Simulation summary

According to harmonic transition-state theory on rev-vdW-DF2, cleavage of nitrogen from surface-bound CH3N, with CH3 and N both staying adsorbed, on NiSi2(111) terminated by silicon (remark: this method missed its lab check on barriers) has a log10 k_f(200 °C) in s⁻¹ of -7.2, a log10 k_f(300 °C) in s⁻¹ of -3.4, a log10 k_f(400 °C) in s⁻¹ of -0.8 and a 300 °C reverse rate constant per site at unit coverages, log10(k/s⁻¹) of -5.7.
According to HISS + transition-state theory with a kT/h prefactor, a threefold-coordinated Si atom with one dangling bond and three Si neighbours, near the interface between Al2O3 and Si(001) (0.9 Å into the Si from interface 1, the upper (001) face of Si against Al2O3, total charge 0, reaction: Si• + H2 → Si-H + H) (remark: one path at one site in one model; the bonds that change differ from those named; the released atom ends up bonded, not free; the same calculation in HSE06 missed its lab check) has a common logarithm of the forward rate coefficient in s⁻¹, with zero-point correction, at 125 °C of 1.2, a common logarithm of the forward rate coefficient in s⁻¹, with zero-point correction, at 400 °C of 6.2, a log10 of the reverse-reaction rate per second with zero-point vibrational energy correction, 125 °C of -6.5 and a log10 of the reverse-reaction rate per second with zero-point vibrational energy correction, 400 °C of 1.6.